Calculated properties

| compound | space group | case | method | remark | result |
|---|---|---|---|---|---|
| (101) surface of α-cristobalite SiO2 with a single-silanol density of 4.9 nm⁻² | - | C atom (in C12H30HfN3; bonded to 2 H, N and C; one of 6 alike) of the adsorbed product of the step O-H* + Hf(NEt2)4 → O-Hf(NEt2)3* + HNEt2, adsorbate coverage of 0.61 per nm² | PBEsol ΔSCF on r2SCAN+rVV10 geometries | not checked against measurements; the product may have lower forms | core-level C 1s binding-energy shift (relative to C bonded to 2 H, N and C in gaseous Hf(NEt2)4) -0.11 eV |
| an isolated pair of neutral Se and Hg atoms | - | lowest electronic state found, relative to the separate atoms | scalar-relativistic ωB97M-V | not checked against measurements | two-body interaction energy at 1.4 Å separation 36.40 eV; two-body interaction energy at 1.5 Å separation 23.07 eV; two-body interaction energy at 1.6 Å separation 14.39 eV; two-body interaction energy at 1.8 Å separation 5.056 eV; two-body interaction energy at 2 Å separation 1.285 eV; two-body interaction energy at 2.2 Å separation -0.011 eV |
| Al | Fm-3m | hydrogen diffusing interstitially, tunneling neglected, 1 bar H2, assuming a dilute solution and no compound formation | RPBE + harmonic transition-state theory on rescaled r2SCAN geometries and vibrations | the same calculation in r2SCAN missed its lab check on activation energies | log10 permeability in atoms/(m·s) at 100 °C 4.6; log10 permeability in atoms/(m·s) at 400 °C 11.2; log10 permeability in atoms/(m·s) at 800 °C 14.3 |
| RuCl* on Ru(0001) | - | - | r2SCAN+rVV10//rev-vdW-DF2 | the same calculation in rev-vdW-DF2 missed its lab check | formation energy referenced to solid Ru and gas-phase HCl and H2 -0.38 eV |
| the reaction CH3NHCH2CH2N(CH3)CH3* → CH3N(CH3)CH2CH2NCH3* + H* on Ni/Si-terminated NiSi(111) | - | - | harmonic transition-state theory on rev-vdW-DF2 | this method missed its lab check on barriers | log10(kf/s⁻¹) at 200 °C 8.3; log10(kf/s⁻¹) at 300 °C 9.3; log10(kf/s⁻¹) at 400 °C 9.9; log10(k_rev/s⁻¹) at 300 °C, per site at unit coverages 1.7; reactive sticking coefficient at 300 °C (log10) 0.0 |
| 5-layer stack of MoS2 in AbA BcB CaC AcA CaC stacking | - | anion positions in capital letters, lowest atomic plane first | rev-vdW-DF2 with spin-orbit coupling | not checked against measurements | mean on-site electrostatic potential of layer 2 with respect to that of layer 1 (layers labeled from the bottom) -52.8 mV; mean on-site electrostatic potential of layer 3 with respect to that of layer 2 (layers labeled from the bottom) -63.2 mV; mean on-site electrostatic potential of layer 4 with respect to that of layer 3 (layers labeled from the bottom) -1.7 mV; mean on-site electrostatic potential of layer 5 with respect to that of layer 4 (layers labeled from the bottom) -8.7 mV |
| SiOCN (amorphous, 11 at% H, model formula Si40O40N18C10H14) | - | reaction Si-C + H2 → Si-H + H-C of one molecule with one Si-C bond, single representative site, bond length 1.84 Å, nearest neighbors 1 O, 2 N and 1 C for the attacked Si and 2 H and 2 Si for the leaving C, whose other bonds lie at 106°, 113° and 114° to the breaking bond | r2SCAN+rVV10 | the glass is a bond-switching model; other bonds change too | zero-point vibrational energy (ZPVE) correction to the saddle-point energy relative to the free molecule and the gas-free glass 0.19 eV |
| fluorine-terminated m-HfO2(-111) with a F surface density of 18.3 nm⁻² | - | ligand transfer F* + Ga(CH3)3 → CH3* + GaF(CH3)2, which hands CH3 to a top Hf atom (originally bonded to 5 F and 3 O), 1.31 nm^2 surface supercell | r2SCAN+rVV10 | the starting site has a lower form; the surface is metastable, as it has a lower form | C-Hf separation at the saddle point (bond formed in the reaction) 2.40 Å; Ga-F separation at the saddle point (bond formed in the reaction) 1.94 Å; Ga-C separation at the saddle point (bond broken in the reaction) 2.40 Å; F-Hf separation at the saddle point (bond broken in the reaction) 2.03 Å; lower bound on the barrier's imaginary frequency along the reaction coordinate at the transition state 72 cm^-1 |
| Pd2Si | P-62m | stoichiometric crystal | RPBE + transition-state theory with r2SCAN vibrations | the same calculation in r2SCAN missed its lab check on diffusion in compounds; the crystal distorts easily, so it may depend on the cell; a lower path may exist | Ea of Pd net-transport diffusivity (not tracer) at 300 °C, ∥ c 1.53 eV |
| an N vacancy near the interface of Si3N4 on the polar faces of GaN | - | 6.0 Å into the GaN from interface 2, the N face, (000-1), of GaN against Si3N4, at a site bonded to 4 Ga | hybrid DFT (HSE06) | one site in one model | total spin moment in charge state -1 0.00 μB; smallest Ga-Ga interatomic distance across the vacant site (charge state -1) 2.66 Å |
| monoclinic ZrO2 | P2_1/c | N_O–H_i complex, charge -1, spin 1/2, on the O site with 3 Zr at a mean 2.09 Å, about C1 symmetry, nucleus: Zr with 7 O at 2.05 to 2.30 Å, 5.77 Å from the atom with the most spin | hybrid DFT (HSE06) | not checked against measurements; this charge is never the stable one | CQ(⁹¹Zr) -25.0 MHz; EFG asymmetry (Vxx − Vyy)/Vzz 0.25 |
| gas-phase reaction SiI(CH3)3 → Si(CH2)(CH3)2 + HI | - | - | r2SCAN-D4//ωB97M-V | the same calculation in ωB97M-V missed its lab check on main-group barriers; the saddle lies below the separated products | activation enthalpy of an individual reaction step at 298 K 271.6 kJ/mol |